Computed values

## Li3CuO3 (P42/mnm), (001) biaxial strain, ε = +3%
B3LYP results
calculated band gap: 2.96 eV
experimental value: Li3CuO3 (phase not stated): band gap 0.88 eV (298 K, n-type)

## spinel CdIn2O4 (Fd-3m), (001) biaxial strain, ε = +1.5%
HSE06@PBE results
calculated band gap: 2.44 eV

## Al5InAs3P3 (P1), [100] axis strained by +3.6%, remaining dimensions unchanged
PBE0@PBE results
calculated band gap: 2.70 eV

## SiGe (P3m1), (11-20) biaxial strain, ε = +1.5%
r²SCAN results
calculated band gap: 0.48 eV
experimental value: Si0.5Ge0.5 (alloy, amorphous): optical gap 1.43 eV (film, hydrogenated a-Si,Ge:H, about 50 at.% Ge, magnetron sputtered, Tauc plot)

## Zn4SSeTe2 (P3m1)
HSE06 results
calculated band gap: 1.47 eV

## HfSnS2Se2 (P3m1)
LDA results
calculated band gap: 0.46 eV

## Ga3AlAs4 (P3m1), +1.2% [0001] uniaxial strain
r2SCAN+D3(BJ) results
calculated band gap: 1.08 eV
experimental value: Ga0.75Al0.25As (alloy, F-43m): band gap 1.81 eV (film, 300 K, direct, reflectivity)

## W2SSe3, sheet
PW91 results
calculated band gap: 1.69 eV